Calculated properties

ordered Na0.5Li0.5C (Imm2), (100) surface, 4.1 Å thick film
functional: DFT-PBE
surface energy: 0.24 J/m²

4H-Ag (P63/mmc), (0001) surface, 11.7 Å film
functional: PBE+D4
remark: doubtful: it includes the strain energy of another functional's geometry
surface energy: 1.28 J/m²
experiment: Ag (Fm-3m): mean surface energy 1.14 J/m²

PtLi2Sb (F-43m), (110) surface, 9.0 Å thick film
functional: DFT-PBE
surface energy: 0.59 J/m²

α-Ti3O5, (001) surface, 9.9 Å thick film
functional: DFT-PBEsol
surface energy: 1.11 J/m²

MnFe2 (Fmmm), (001) surface, 12.1 Å film
functional: MEAM (force field)
surface energy: 2.31 J/m²

TeSe (C2), (100) surface, 22.3 Å film
functional: PET-OMAD-S (machine-learned potential)
surface energy: 0.50 J/m²

MoTi (Cmmm), (010) surface, 11.6 Å thick film
functional: revPBE
surface energy: 2.18 J/m²

L12 Pd3Fe, (111) surface, 9.0 Å thick film
functional: MEAM (force field)
surface energy: 1.78 J/m²

AlGaInSb3 (P3m1), (11-20) surface, 4.4 Å thick film
functional: DFT-PBEsol
surface energy: 0.44 J/m²

ordered PtGe0.5Si0.5 (Pmn21), (100) surface, 5.4 Å thick film
functional: DFT-PBE
remark: doubtful: it includes the strain energy of another functional's geometry
surface energy: 1.24 J/m²

MnSb (P63/mmc), (11-20) surface, 4.0 Å thick film
functional: DFT-PBEsol
surface energy: 0.93 J/m²

ZnLi (Pm-3m), (110) surface, 6.4 Å thick film
functional: SevenNet-l3i5 (machine-learned potential)
surface energy: 0.46 J/m²

PNbS4 (I-4), (100) surface, 14.1 Å thick film
functional: revPBE
remark: doubtful: it includes the strain energy of another functional's geometry
surface energy: -0.24 J/m²

cubic Li2S, (111) surface, 13.2 Å thick film
functional: TPSS
remark: doubtful: it includes the strain energy of another functional's geometry
surface energy: 0.34 J/m²

beta-Si3N4, (0001) surface, 7.3 Å thick film
functional: PW91
remark: doubtful: it includes the strain energy of another functional's geometry
surface energy: 2.71 J/m²
experiment: Si3N4 (phase not stated): mean surface energy 1.8 J/m² (powder, clean, not oxidised)

wurtzite GaSb (P63mc), (10-10) surface, 11.2 Å thick film
functional: DFT (LDA)
remark: doubtful: it includes the strain energy of another functional's geometry
surface energy: 0.54 J/m²

ordered Ta0.5Nb0.5N (P-6m2), (11-20) surface, 7.4 Å thick film
functional: DFT (r2SCAN)
remark: doubtful: it includes the strain energy of another functional's geometry
surface energy: 3.28 J/m²

AlAg (I41/amd), (001) surface, 8.4 Å thick film
functional: DFT (r2SCAN)
remark: doubtful: it includes the strain energy of another functional's geometry
surface energy: 1.12 J/m²

CuLaO3 (R-3c), (11-20) surface, 8.2 Å thick film
functional: MACE-MPA-0 (machine-learned potential)
surface energy: 0.80 J/m²

YLaO3 (C2/m), (010) surface, 5.7 Å thick film
functional: DFT-PBEsol
surface energy: 1.30 J/m²

Sn2Si3CGe4 (Cm), (010) surface, 7.8 Å film
functional: DFT-PBEsol
remark: doubtful: it includes the strain energy of another functional's geometry
surface energy: 0.76 J/m²

TiB (Pnma), (010) surface, 9.1 Å thick film
functional: PET-MAD-S 1.6 (machine-learned potential)
surface energy: 3.27 J/m²

AuPd (R-3m), (11-20) surface, 7.2 Å thick film
functional: CHGNet 0.3.0 (machine-learned potential)
surface energy: 0.82 J/m²

WTa (Cmmm), (010) surface, 11.4 Å thick film
functional: DFT-PBE
remark: doubtful: it includes the strain energy of another functional's geometry
surface energy: 2.75 J/m²